First-principles data

With r2SCAN+rVV10, we obtain for the etch step *NH + HBr(g) → Br (held as an anion, near the surface but with no covalent bond to it) + *NH-H (HBr splitting its H-Br bond) on (10-10) surface of AlN with one OH bonded to each outermost aluminum atom and one H to each outermost nitrogen atom (computational cell spanning 0.93 nm² in the surface plane) (remark: other bonds change too; the surface is metastable, as it has a lower form) a ZPE correction to ΔE_rxn (product relative to separated reactants) of 0.12 eV. With r²SCAN, we obtain for Cr at the coincidence interface of Cu(111) with Ta-terminated WC-type TaN(0001) (substituting on the most open Cu site, one solute atom per 0.66 nm², matched at 4:3 surface cells, rotated by 30°, TaN strained by -0.6% and -0.6%) (remark: not checked against measurements; an idealized interface, with no sites tried inside the TaN) an impurity segregation energy with respect to the substitutional position in bulk Cu (negative = attractive) of -0.13 eV. With HSE06, we obtain for boron at the silicon position next to hydrogen in an interstitial position (B(Si)–H(i)) in tetragonal HfO4Si (space group I4_1/amd) (charge +1, spin 1/2, about C1 symmetry, nucleus: O with 1 Si at 1.63 Å and 2 Hf at 2.09 to 2.33 Å, 2.87 Å from the atom with the most spin) a smallest-magnitude principal value of the ¹⁷O hyperfine tensor of -0.18 MHz, an intermediate-magnitude principal value of the ¹⁷O hyperfine tensor of -0.29 MHz, a ¹⁷O principal hyperfine coupling constant (largest in magnitude) of -10.1 MHz and an A_iso^core(¹⁷O) of 2.47 MHz. With r2SCAN molecular dynamics, we obtain for a recoiling Ga atom in GaN (space group P63mc) (wurtzite structure, bonded to 4 N, 192-atom cell at 0 K, kicked along [0.78 0.11 -0.89 -1], 52° from pointing at a bonded neighbour, on a line that passes 1.1 Å from the Ga atom 4.4 Å ahead) (remark: not checked against measurements) a threshold displacement energy for any permanent damage of 28.4 eV and a minimum recoil energy to create a vacancy–interstitial pair of either the recoiling atom or another atom of 28.4 eV. Calculations on an O atom (bonded to 3 Ga; 2.64 Å from the defect) at interstitial H (charge +1; as a hydroxyl; nearest metals Ga at 2.5 Å, Ga at 2.6 Å, In at 2.7 Å, Ga at 3.2 Å and Ga at 3.4 Å) in In-Ga-O in the amorphous phase (In:Ga at. ratio 1:5) with r²SCAN (remark: such values missed their lab check; a learned potential made the glass; includes a lasting rearrangement of the glass) yield a nuclear quadrupole coupling constant C_Q of ¹⁷O of 6.98 MHz and an EFG tensor asymmetry of 0.16. With PBEsol ΔSCF on r2SCAN+rVV10 geometries, we obtain for a Cl atom (bonded to Mo, and to La of the surface; accepting 2 H bonds from O) of intact adsorbed MoO2Cl2 on hydroxylated hexagonal La2O3(0001), with 10.0 OH per nm² (coverage 0.83 per nm²) (remark: its lab check passed, but had no case like this; one of several forms of this termination; the surface is metastable, as it has a lower form; partly dissociated, with a bond stretched by over 18%; a bond of the surface opens; a little less sure, as it converged slowly) a Cl 2p3/2 binding energy (referenced to the vacuum level of the adsorbate-free surface, calibrated to one measured line) of 201.90 eV. Calculations on an O atom (in C12H21O5Ti; bonded to O and C; one of 2 alike) of the adsorbed product of the step O-Ti(C5Me5)(OMe)2* + O3 → O-Ti(OMe)2(C5Me5O3)* (earlier: Ti(C5Me5)(OMe)3 binds at O-H and loses OMe as MeOH) on SiO2(101) (α-cristobalite, single SiOH: 4.9 nm⁻²) (coverage = 0.61/nm2) with HSE06 ΔSCF on r2SCAN+rVV10 geometries (remark: not checked against measurements; the product may have lower forms; less sure, as electrons probably drifted into a level that the hole pulls down) yield a ΔBE(O 1s) vs. O bonded to O in O3(g) of -2.78 eV. With HSE06-D3(BJ) on r2SCAN+rVV10 geometries, we obtain for SnSSe on PtSe2 with the S plane at the interface (S-Sn-Se upward), sliding from AbC AbC to AbC BcA stacking (registry given bottom first, anions in caps, strained to a shared lattice constant a) (remark: not checked against measurements) a change in the electrostatic potential jump, upper minus lower vacuum of -68.4 mV and a switchable vertical polarization in 2D (half the absolute difference in areal dipole density between the two states) of 0.303 pC/m.